GGA-PBEsol gives zinc- and germanium-codoped wurtzite GaN, with 4.17% and 4.17% of cation sites occupied, respectively (zero stress, one Ga$_{44}$Zn$_2$Ge$_2$N$_{48}$ special quasirandom structure (SQS)) (remark: the same calculation in r2SCAN+rVV10 missed its lab check) a basal-plane high-frequency permittivity ε$_∞$,11, 3 ∥ c of 5.91 and an ε$_∞$ parallel to c of 6.10.